Simulation summary

| Formula | System | Method | Mean Born effective charge of In [e] | Mean Born effective charge of Zr [e] | Mean Born effective charge of O [e] |
|---|---|---|---|---|---|
| P42/nmc tetragonal ZrO2, In on 6.25% of cation sites, compensating O vacancies on 1.56% of O sites | clamped to the polar phase's (001) plane at -2% biaxial strain, in its own lowest orientation, one quasi-random Zr30In2O63 cell | r²SCAN+rVV10 | 3.64 | 5.44 | -2.71 |